compound, symmetry, system, theory, remark, result
amorphous oxide of In and Ga in the atomic ratio 2:1, -, "O atom (bonded to 2 In and 1 Ga; to 3 In and 1 Ga without the defect; 3.02 Å from the defect) at an O vacancy holding one H (charge -1; as H on metal; the missing O was bonded to 2 In and 1 Ga; nearest metals In at 1.6 Å, Ga at 1.8 Å, In at 2.2 Å, In at 3.5 Å and In at 3.5 Å)", DFT-r2SCAN, "not checked against measurements; a learned potential made the glass; it may ionize in a larger cell; metals trap two of the electrons, and in HSE06 such forms are almost never as stable as charge +1; without the cell's charged background, about 0.2 eV higher per unit of positive charge; with the core hole its sign may differ", initial-state O 1s core-level shift (CLS) from the mean O binding energy in the defect-free film 0.23 eV; change in the atom's initial-state O 1s binding energy on introducing the defect -0.34 eV
beta-Si₃N₄, -, "magnesium–boron defect pair (Mg_Si–B_Si), q = -2, S = 1/2, approximate Cs symmetry", r2SCAN on HSE06 geometries, -, total spin population on the B atoms -0.01 electrons; total spin population on the Mg atoms 0.00 electrons; total spin population on the N atoms 1.00 electrons; total spin population on the Si atoms 0.01 electrons
subsurface interstitial O under the Si-terminated C49-TiSi2(021) surface, -, "axes a < c < b, the most weakly bound atom of an adsorbed layer of 4.9 O atoms/nm² (4 per cell), with the others left on the surface, most stable site 2.37 to 4.73 Å deep", rev-vdW-DF2, the real surface would probably be partly covered by its own adatoms, magnitude of the largest host-atom displacement from all O in the simulation cell 0.40 angstrom; total host strain energy E_strain from all O atoms in the cell 2.25 eV
amorphous In-Ga-Zn oxide (In:Ga:Zn = 4:2:3), -, "O atom (bonded to 1 In, 1 Ga and 1 Zn; 3.29 Å from the defect) at an O vacancy (charge 0; the missing O was bonded to 2 In and 1 Zn; nearest metals In at 1.8 Å, Zn at 2.0 Å, In at 2.1 Å, In at 3.5 Å and Ga at 3.5 Å)", DFT-r2SCAN, "such values missed their lab check; a learned potential made the glass; the sign means little, as η is near 1", C_Q (e²qQ/h) of ¹⁷O 4.23 MHz; electric-field-gradient (EFG) asymmetry η 0.90
gaseous Ni(CH3S)Cp, -, -, ωB97M-V//ωB97X-D3(BJ), "the singlet is spin-contaminated, so the true gap may be twice this", ΔE_ST (singlet minus triplet) 41.2 kJ mol⁻¹
ordered Ga₀.₇₅Al₀.₂₅P, P4̄3m, "aluminum-site iridium (Ir_Al), atomically ordered alloy", DD-RSH-CAM, a charge may not be stable, most positive stable charge state 2 e; minimum stable charge q_min -2 e
dissociation of adsorbed HF into adsorbed F and H on Al-terminated Al₃Ti(110) precovered with 15.0 F per nm², -, surface cell area 1.4 nm², harmonic transition-state theory on rev-vdW-DF2, "this method missed its lab check on clean surfaces' barriers; the surface itself rearranges; the layer rearranges into a lower form than its reference; the layer has a lower arrangement that the search missed; the barrier may be too high, as the path starts above the reactants' lowest state; counts from the reactant's rearranged layer; the top may be too high, as its layer is in a higher form than the reactant's; may include a further rebuilding of the surface; a lower path, on which other bonds change too, may exist; the saddle is mainly another motion than the bond's breaking", log10 of the forward rate coefficient in s⁻¹ at 200 °C -5.6; log10 of the forward rate coefficient in s⁻¹ at 300 °C -2.6; log10 of the forward rate coefficient in s⁻¹ at 400 °C -0.6
"La substituting for Ti in a stack of a-HfO₂ and a-SiO₂ between TiN(001) electrodes, with 1.7 extra O per nm²", -, "0.6 Å from the electrode's outer plane at interface 1 (with the amorphous HfO₂), at a site bonded to 5 N + 1 O, 8.6×10¹³ per cm²", LAK, one site in one model; only its sign was checked against measurements, "ΔΦ_B,n (> 0 when the effective work function increases) -0.09 eV"
additional bismuth atom in the amorphous Ta₄₀W₃₅Si₂₅ matrix, -, "starting positions at the largest voids, after relaxation, mean over sites", PBEsol on r2SCAN geometries, the same calculation in r2SCAN missed its lab check; a learned potential made the glass; other atoms move most in some hops; the glass settled further at some sites; some hops don't start from their lowest state; single hops understate the barrier to diffusion, minimum single-hop barrier 1.44 eV; saddle-point energy of the lowest-barrier hop relative to bulk Bi 4.52 eV
elementary step H₂O₂* + O* ⟶ OOH* + OH* on O-precovered Mo(110) at 10.7 O per nm², -, surface cell area 1.12 nm², harmonic transition-state theory on rev-vdW-DF2, "this method missed its lab check on clean surfaces' barriers; an adsorbed state may be short-lived; the layer has a lower arrangement that the search missed; the layer rearranges into a higher form than its reference, and a lower one may exist; only an estimate, as no saddle converged", "log10 of the forward rate constant in s⁻¹ at 200 °C, per site at unit coverages 8.2; log10 of the forward rate constant in s⁻¹ at 300 °C, per site at unit coverages 9.0; log10 of the forward rate constant in s⁻¹ at 400 °C, per site at unit coverages 9.5"
cadmium-doped wurtzite ZnS (16.7% of cation sites), -, "zero stress, one Zn₄₀Cd₈S₄₈ special quasirandom structure (SQS)", HSE06 on r2SCAN+rVV10 geometries, this method missed its lab check, calculated E_g (counting any defect levels) 3.18 eV
"fluorinated anatase TiO2(101), with 5.2 terminal F and 5.2 bridging F per nm², after adsorbing 1.7 HF per nm²", -, 1.16 nm² surface cell, r2SCAN+rVV10, "a rebuilt layer, which a real surface needn't reach", "average Bader charge before modification on lifted surface Ti bonded to 1 added F 2.42 e; average Bader atomic charge after the modification, for lifted surface Ti bonded to 1 of the added F 2.51 e; mean length of the intact back bonds to F, O before the modification (lifted surface Ti bonded to 1 F of the added atoms) 1.979 Å; mean length of the intact back bonds to F, O after the modification (lifted surface Ti bonded to 1 F of the added atoms) 2.061 Å"
Fe-doped 2H-MoSe₂ (P63/mmc) with 4.17% of Mo sites substituted (6.7×10²⁰ cm⁻³), -, "bulk vdW solid, neutral dopant array, undoped-host lattice parameters from r2SCAN+rVV10, site point group mm2, SOC off", r2SCAN on r2SCAN+rVV10 geometries, "not checked against measurements; another form is close in energy, and other methods may prefer it", "calculated first moment of the majority-spin Fe d-derived in-gap band, measured from the VBM 0.71 eV; calculated lower edge of the majority-spin in-gap Fe d band relative to the VBM 0.57 eV; calculated top of the majority-spin-channel Fe d defect band in the gap, referenced to the VBM 0.85 eV; fractional occupation of the majority-spin Fe d level within the gap 0.0 %; Fe-projected weight of the spin-majority Fe d gap state 37 %"
wurtzite-type AlN(0001) capacitor with Ti-terminated TiN(111) electrodes at zero bias, -, "8 cation planes thick, rock-salt TiN strained to fit the film, abrupt single-domain model, with 1/3 N added for each outermost cation at its top interface, polarized toward the top interface", PBEsol on r2SCAN+rVV10 geometries, not checked against measurements; includes any change in the interface's reconstruction, "nitridation energy of the stoichiometric interface (relative to N₂ at 0 K, uncorrected) -1.87 eV per N added"
clean (100) surface of TiN, -, "Si atom (in I3Si; bonded to 3 I, and to Ti of the surface) of reacted SiI4 (split into I3Si (on Ti) and I (on Ti)), adsorbed at a surface density of 0.86 × 10¹⁴ per cm²", RPBE ΔSCF on r2SCAN+rVV10 geometries, "its lab check passed, but had no case like this; other products may be lower", "Si 2p3/2 core-level binding energy (CLBE, Fermi-level reference, aligned to one measured peak) 100.96 eV"
single Bi atom on suspended single-layer 1T-ZrS₂ with one V_S in the top face, -, -, rev-vdW-DF2 on r2SCAN+rVV10 geometries, the same calculation in r2SCAN+rVV10 missed its lab check; may not be converged, ΔE_min (ref. adatom on pristine sheet) -1.87 eV; energy of the penetration transition state referenced to the adatom on the pristine sheet 1.60 eV
GaAs(110) slab whose top Ga atoms each carry one OH and whose top As atoms each carry one H, -, "recoil ejection of Ga(OH) from the surface, 1.35 nm² cell, 0 K, initial velocity along the outward normal given to the whole Ga(OH) unit, which is anchored by 3 Ga-As bonds and whose Ga sits 1.94 Å below the top atom", PBEsol on r2SCAN geometries, not checked against measurements, unrelaxed removal energy of neutral Ga(OH) (all atoms fixed) 4.20 eV
bare Rh(111) slab, -, "C atom (in C5H7O2; bonded to O and 2 C, and to Rh of the surface; one of 2 alike) of the adsorbed product of the step Cu(acac)2 → Cu(acac)* + acac*, adsorbed at a surface density of 1.01 × 10¹⁴ per cm²", RPBE ΔSCF on r2SCAN+rVV10 geometries, "its lab check passed, but had no case like this; the product may have lower forms", "C 1s core-level binding energy (CLBE, Fermi-level reference, aligned to one measured peak) 285.00 eV"
aqueous [Pt(C₃H₄N₂)(OH)₄(H₂O)] complex, -, "octahedral, singlet, ligand bound by 1 ring N, protonated at ring N; ligand, in any protonation state: pyrazole", ωB97M-V/SMD//B3LYP-D4 with no outer waters, -, Wiberg bond order of the Pt–N(ring) bond 0.39; min. Pt–O(hydroxo) Wiberg bond order (WBO) 0.45; largest Pt–O(hydroxo) Wiberg bond index 0.61; WBI for the Pt–O_water bond 0.27
GeO₂/Ge(001) interface with a nearby oxygen vacancy, -, "2-coordinated site (all Ge) in amorphous GeO₂, 4.8 Å away from interface 1", DFT-HSE06, one site in one model, total spin magnetic moment (q = +2) 0.00 μB; R_min(Ge-Ge) across the vacancy (charge +2) 4.24 angstrom
tetragonal SrTiO₃, I4/mcm, "titanium-site palladium (Pd_Ti), spin magnetic moments of 1 and 2 μB in charge states -1 and -2, respectively", DFT-r2SCAN, depends on the cell's size; may include a distortion of the host itself; such values missed their lab check, "reorganization energy in charge state -1, from the optimized geometry of charge state -2 0.98 eV; Huang–Rhys S of the final charge state -1 after a vertical transition at the geometry of charge state -2 26; effective phonon energy ħΩ in charge state -1, along the -1/-2 configuration coordinate 30 meV; effective phonon energy ħΩ in charge state -2, along the -1/-2 configuration coordinate 31 meV; 0 K emission peak width (FWHM) for capture of a VBM hole by the -2 charge state 0.49 eV"
bare ruthenium (0001) substrate, -, "band of the antisymmetric C-H stretch of CH3 bonded to N (the lower in wavenumber of 2 such; 4 modes per cell) at the reacting site after the step Hf(NMe2)4 → Hf(NMe2)3* + NMe2*, cell area 1.0 nm²", rev-vdW-DF2, not checked against measurements; the product may have lower forms, IR band intensity per simulation cell (electric field along the surface normal) 18 km/mol
"hydroxylated w-ZnO(101̄0), 3.0 OH_t + 3.0 OH_b + 3.0 H₂O per nm²", -, "C atom (in C3H9Si; bonded to 3 H and Si; one of 3 alike) of the adsorbed product of the step O-H* + SiMe3(NMe2) → O-SiMe3* + HNMe2, adsorbed at a surface density of 0.75 × 10¹⁴ per cm²", PBEsol ΔSCF on r2SCAN+rVV10 geometries, "its lab check passed, but had no case like this; the product may have lower forms", "C 1s core ionization energy (relative to the vacuum level of the surface with no adsorbate, calibrated using one experimental peak) 288.61 eV"
addition MoOCl₄(g) + HBr(g) → Mo(OH)BrCl₄(g), -, -, ωB97M-V//ωB97X-D3(BJ), not checked against measurements, ΔH_r(T = 298 K) 88.1 kJ mol⁻¹; Gibbs free energy of reaction at 100 °C and 1 bar 139.3 kJ mol⁻¹; Gibbs free energy of reaction at 200 °C and 1 bar 153.4 kJ mol⁻¹; Gibbs free energy of reaction at 300 °C and 1 bar 167.5 kJ mol⁻¹; Gibbs free energy of reaction at 400 °C and 1 bar 181.4 kJ mol⁻¹